- Co7Cu [Fm-3m]: r2SCAN density 9.072 g/cm³, mean distance to the nearest neighbour 2.488 Å, lattice constant a 7.038 Å, mean distance from the Co site to its 12 nearest neighbours 2.488 Å
- PdCu4 [I4/m], +2.25% uniaxial strain along [001]: MACE-MPA-0 (machine-learned potential) energy relative to the unstrained cell 1.464 meV/atom, uniaxial stress, positive in tension 1.684 GPa